Within HSE06 ΔSCF on r²SCAN+rVV10 geometries, an N atom (in H6NSi2; bonded to 2 Si, and to Si of the surface) of reacted trisilylamine (split into H6NSi2 (on Si) and SiH3 (on O)) on amorphous SiO2 after drying, with 1.4 free OH/nm² and exposed, strained Si centers (adsorbate coverage of 0.69 per nm²) (remark: its lab check passed, but had no case like this; one small patch, and a learned potential made the glass; the surface is metastable, as it has a lower form; other products may be lower) is found to have a N 1s binding energy (referenced to the vacuum level of the adsorbate-free surface, calibrated to one measured line) of 403.63 eV. A surface N atom (bonded to Si, and to W of the adsorbate; accepting an H bond from N; level with the adsorbate-free surface's top heavy atom) beside the adsorbed product of the step N-H* + WCl5 → N-WCl4* + HCl on β-Si3N4(0001) termination carrying 6.0 NH2 + 6.0 NH per nm² (adsorbate coverage of 0.67 per nm²) was studied in HSE06 ΔSCF on r²SCAN+rVV10 geometries (remark: its lab check passed, but had no case like this; the product may have lower forms), where its N 1s binding energy (referenced to the vacuum level of the adsorbate-free surface, calibrated to one measured line) equals 401.00 eV and its N 1s BE shift from the substrate signal equals 0.57 eV.